Computed values

Q: What does DFT-HSE06 give for Va_Ag× in a sheet of AgBSe₂ (32-atom cell, from the pure elements) (remark: doubtful: it includes the strain energy of another functional's geometry)?
A: The E_form is 1.20 eV.

Q: What does DFT-PBEsol give for Li_Au (6-fold site) in Au₄PdY [#160] (1 in 16)?
A: The average DOS within approximately ±0.4 eV of the Fermi level is 0.396 states/eV per atom.

Q: What does r²SCAN+SOC give for vanadium on the Ta site (13-fold site) in MnTa₃ [#123] (1 in 24)?
A: The average DOS within approximately ±0.4 eV of the Fermi level is 0.685 states/eV per atom.

Q: What does BEEF-vdW give for Al_Cu in chalcopyrite GaCuS₂ (1 in 10) (remark: doubtful: it includes the strain energy of another functional's geometry)?
A: The substitutional energy is 1.47 eV.